Calculated properties

According to r²SCAN+U, a (100)-oriented Bi4CoAl7O18 surface [No. 3] (Bi-terminated, with AlO4 beneath, from the bulk band edges) has an ionization potential of 5.05 eV.
According to r²SCAN+rVV10 with HSE06 band edges, Te vacancy in Ag2CdSiTeSe3 [Cm] has an E_ZPL (electron capture, initial charge +2) of 0.87 eV, a Franck-Condon shift d_FC for capture of an electron by a center of charge +2 of 0.84 eV, an average phonon energy for electron capture in charge state +2 of 14 meV, a Huang–Rhys factor (lower bound) for electron capture in the +2 charge state of 58.4 and a classical electron capture barrier ΔE_b (initial charge +2) of 0.00 eV.
According to DFT-r2SCAN, a (11-2)-oriented La5Sn2O12 surface [No. 12] (SnO4-terminated, with O and 5 La beneath and, on the other side, O-terminated, with O beneath) has a mean E_surf of 0.69 J/m^2 and a tensile surface stress averaged over both faces and all in-plane directions of 0.9 N/m.
At the DFT-HSE06 level, In on Cd's site in Cd4OS3 [Pmn21] (site 2a at 0 0.82 0.45) shows a (+1/0) defect level above the top of the valence band of 1.75 eV and a (+1/0) defect level below the bottom of the conduction band of 0.02 eV.
At the DFT-r2SCAN level, a (001)-oriented YPdAl2 surface [No. 63] (Al-terminated, with YPd beneath) shows an out-of-plane displacement of outer aluminum atoms (positive away from the slab centre) of -0.19 Å.
At the DFT-HSE06 level, the magnesium–nitrogen complex (Mg_B–N_B) in h-BN shows a complex binding energy for Mg_B (q = +1) + N_B (q = +1) → (Mg_B-N_B) (q = +2) (energy cost of separating the pair) of 1.34 eV, a complex binding energy for Mg_B (q = 0) + N_B (q = +1) → (Mg_B-N_B) (q = +1) (energy cost of separating the pair) of 2.06 eV, a complex binding energy for Mg_B (q = -1) + N_B (q = +1) → (Mg_B-N_B) (q = 0) (energy cost of separating the pair) of 2.04 eV and a complex binding energy for Mg_B (q = -1) + N_B (q = 0) → (Mg_B-N_B) (q = -1) (energy cost of separating the pair) of 0.53 eV.
According to r²SCAN+rVV10 with HSE06 band edges, oxygen replacing tellurium (O_Te) in rock-salt PbTe [No. 225] (in the growth environment that most promotes this defect) has an energy of defect formation with the Fermi level at the gap centre of 0.98 eV.
According to r²SCAN+rVV10 with HSE06 band edges, In on Zn's site in ZnInAsTe [R3m] (in the growth that favours it most) has an energy of defect formation with the Fermi level at the gap centre of -0.07 eV.